Simulation summary

Q: What does RPBE//r²SCAN+rVV10 give for the reaction Cr(CO)6 → Cr(CO)5* + CO (neutral ligand's displacement) on hydroxylated α-Al2O3(0001), with 15.3 bridging OH per nm² (1.37 nm² cell) (remark: not checked against measurements)?
A: The adsorption energy before reaction (negative if bound) is 0.16 eV, the reaction energy after desorption of the gaseous product, relative to the separated reactants is 1.69 eV, the reaction energy to the adsorbed product state, referenced to the separated reactants, before desorption is 1.79 eV and the ΔE_des of the gaseous product is -0.10 eV.

Q: What does r²SCAN+rVV10 give for an O dangling bond (backed by one Si) with added H near the interface of amorphous SiO2 on monolayer MoS2 (2.4 Å into the amorphous SiO2 from interface 2) (remark: one site in one model; a lower structure may be missing; the same calculation in HSE06 missed its lab check)?
A: The binding energy (positive if bound) relative to interstitial H 5.1 Å into the amorphous SiO2 (Fermi level at the VBM of monolayer MoS2) is 3.20 eV, the binding energy (positive if bound) relative to interstitial H 5.1 Å into the amorphous SiO2 (Fermi level at mid-gap of monolayer MoS2) is 3.43 eV and the binding energy (positive if bound) relative to interstitial H 5.1 Å into the amorphous SiO2 (Fermi level at the CBM of monolayer MoS2) is 3.16 eV.

Q: What does ωB97X-D3(BJ) give for the gas-phase protolysis AlH(CH3)2 + CH3C(O)OH → AlH(CH3C(O)O)(CH3) + CH4?
A: The r(Al–C) of the reacting bond in the first reactant is 1.95 Å, the Mayer's bond order for the reacting aluminum-carbon bond in the first-listed reactant is 1.06, the Hirshfeld partial charge on the Al atom of the first reactant is 0.55 e, the length of the reacting H–O bond in the second reactant is 0.97 Å and the H–O Mayer bond order in the second reactant (reacting bond) is 0.95.

Q: What does optB86b-vdW on r²SCAN geometries give for indium incorporated on the scandium sublattice (In(Sc)) in AlSc in No. 221 (remark: not checked against measurements)?
A: The In impurity formation energy, referenced to bulk In and bulk Sc is 1.33 eV.

Q: What does transition-state theory on r²SCAN+rVV10 give for the Pd monomer at an A step (square microfacet) on Ir(111) (remark: this method missed its lab check on barriers)?
A: The terrace diffusion hop rate per path at 25 °C is 6e+08 s⁻¹, the terrace diffusion hop rate per path at 100 °C is 3e+09 s⁻¹, the terrace diffusion hop rate per path at 250 °C is 1.9e+10 s⁻¹ and the terrace diffusion hop rate per path at 400 °C is 5.4e+10 s⁻¹.

Q: What does r²SCAN molecular dynamics give for the Si PKA in Si2N2O (sinoite structure, axes c < b < a, bonded to 3 N and 1 O, 200-atom cell at 0 K, kicked along [-1 -0.34 0.94], 36° from pointing at a bonded neighbour, on a line that passes 0.9 Å from the N atom 3.8 Å ahead, one trajectory after a recoil of 32.6 eV)?
A: The E_kin of the PKA at 3.76 fs is 25.14 eV, the E_kin of the PKA at 5.31 fs is 20.05 eV, the E_kin of the PKA at 7.89 fs is 15.86 eV, the E_kin of the PKA at 10.9 fs is 13.52 eV, the E_kin of the PKA at 16.58 fs is 11.04 eV and the E_kin of the PKA at 24.26 fs is 8.94 eV.

Q: What does r2SCAN give for polar orthorhombic (Pca21) Hf0.5Zr0.5O2 with Y on 6.25% of the cation sites and Ta on 6.25% of the cation sites (clamped to the polar phase's (001) plane at 0% biaxial strain, in its own lowest orientation, one quasi-random Hf14Zr14Y2Ta2O64 cell) (remark: not checked against measurements)?
A: The relative energy with respect to the ferroelectric Pca2_1 film is 0.0 meV per formula unit.

Task: estimate the r²SCAN+rVV10 result for a shorted capacitor of monoclinic (P21/c) ZrO2 (001) between Ta-ended TaN(111) electrodes (8 cation planes thick, clamped to the polar phase's lattice, twofold axis a along the polar phase's long axis, rock-salt TaN strained to fit the film, abrupt single-domain model) (remark: not checked against measurements).
Answer: magnitude of the normal component of the electric field within the film 0.0 MV/cm

Task: estimate the transition-state theory with Eckart tunneling on PBE0-D3(BJ)//ωB97X-D3(BJ) result for the gas-phase ligand exchange SiH(N(CH3)2)3 + SiH2Cl2 → SiCl(N(CH3)2)3 + SiH3Cl (remark: not checked against measurements; part of the path wasn't followed, so the barrier may be higher).
Answer: log10 of the high-pressure-limit rate constant (cm³ molecule⁻¹ s⁻¹) at 100 °C -32.0, log10 of the high-pressure-limit rate constant (cm³ molecule⁻¹ s⁻¹) at 200 °C -28.5, log10 of the high-pressure-limit rate constant (cm³ molecule⁻¹ s⁻¹) at 300 °C -26.2 and log10 of the high-pressure-limit rate constant (cm³ molecule⁻¹ s⁻¹) at 400 °C -24.5

Task: estimate the r²SCAN on r²SCAN+rVV10 geometries result for an Al atom (in C4H10AlO; bonded to O and C, and to 2 O of the surface) of reacted AlMe2(OiPr) (split into C4H10AlO (on Hf and O) and CH3 (on Hf)) on pristine monoclinic HfO2(001) (coverage 0.95 per nm²) (remark: the surface is metastable, as it has a lower form; other products may be lower).
Answer: ground-state Bader charge of Al 2.41 e, Al Bader charge (core-hole state, incl. hole charge) 2.72 e and gain in QTAIM electron population of the adsorbate due to the core hole (exaggerates the charge transfer) 0.29

Q: What does PBEsol on r²SCAN geometries give for an extra W atom in OSG (SiCOH) in which one quarter of the bridges are CH2 (mean over cells' lowest sites) (remark: not checked against measurements; the glass is a bond-switching model)?
A: The charge-state transition level (+2/+1) referenced to the VBM is 0.51 eV and the charge-state transition level (+1/0) referenced to the VBM is 1.78 eV.

Task: estimate the DD-PBE0 on HSE06 geometries result for oxygen at an interstitial site adjacent to a substitutional sulfur atom (O(i)–S(Ge)) in Ge-I (at the measured lattice, charge +1, spin 1/2, about C1 symmetry, nucleus: Ge with 4 Ge at 2.44 to 2.45 Å, 3.92 Å from the atom with the most spin).
Answer: spin-up minus spin-down electron count in the atom's Voronoi cell 0.031 electrons

Task: estimate the r2SCAN result for zb-ZnO with 8.33% of the cations replaced by Li and 4.17% of the O sites left vacant for charge compensation (stress-free, one quasi-random Zn44Li4O46 cell) (remark: not checked against measurements).
Answer: relative energy (wurtzite phase = 0) 18.2 meV per formula unit

Task: estimate the optB86b-vdW result for the AbC CbA-stacked SnSSe/SnS2 heterobilayer with SnSSe on top, ordered S-Sn-Se from the bottom (sites lettered from the bottom, anions in capitals, strained to a common lattice) (remark: not checked against measurements; sensitive to the choice of valence shells).
Answer: relative energy ΔE (reference: AbC AcB stacking) 86.05 meV per unit cell and vertical separation between the closest atomic planes of neighboring layers 3.696 Å

Task: estimate the ωB97M-V/SMD//B3LYP-D4 result for Si-H oxidation in Si(SiH3)F2-H by H2O2 with HF in water (Si cluster model) (3 further explicit waters, etchant at 1 mol/L, its parts already together, multistep oxidation) (remark: this method missed its lab check; in ωB97M-V/SMD it lies below a neighboring minimum, so is no barrier from that side).
Answer: ΔG at 25 °C from the separated reactants to the first transition state (Si–O bond formation with hydrogen transfer) 34.9 kJ mol⁻¹

Q: What does r²SCAN+rVV10 give for a Cl atom (bonded to Ga, and to Si of the surface) of intact adsorbed GaCl3 on clean NiSi(010) (Pnma setting, b the shortest axis) (coverage 0.89 per nm²) (remark: the thin slab distorts; the surface is metastable, as it has a lower form; partly dissociated, with a bond stretched by over 18%; at best metastable, as a reacted form is lower)?
A: The Cl-Ga bond distance is 2.49 Å, the bond length between adsorbate Cl and surface Si is 2.21 Å and the height above the topmost non-hydrogen atom of the adsorbate-free surface is 2.0 Å.